Computed values

[PBE+D3] ordered SnS0.75Se1.25 [Cm]: B_0 = 31 GPa
[GGA-PBE] orthorhombic MnP [Pnma], (001) surface, 5.9 Å film: total magnetic moment per atom = 1.04 μ_B/atom
[GGA-PBE] Ti5Si3C [P63/mcm]: density of electronic states g(E) within roughly 0.4 eV on either side of the Fermi level = 0.567 states/eV per atom
[PBE+D4] monoclinic Ga2O3, (100) slab, 12.1-Å-thick slab: E_vac − E_VBM = 7.13 eV